Compound & Symmetry & Case & Theory & Remark & Isotropic hyperfine interaction with the oxygen-17 nucleus [MHz] & Electron–nuclear dipolar coupling constant T for ¹⁷O (A∥ = A$_{iso}$ + 2T) [MHz] & Oxygen-17 quadrupole coupling constant (QCC) [MHz] & N↑ − N↓ in the atom's Voronoi cell [electrons] \\
\hline
theta-aluminium oxide & C2/m & H$_{\mathrm{i}}$–Ga$_{\mathrm{Al}}$ complex, charge 0, spin 1/2, on the Al site with 4 O at a mean 1.77 Å, about C1 symmetry, nucleus: O with 1 Ga at 1.83 Å and 2 Al at 1.83 to 1.86 Å, 2.24 Å from the atom with the most spin & PBEsol on HSE06 geometries & this charge is never the stable one & -52.0 & -9.18 & 3.60 & 0.055 \\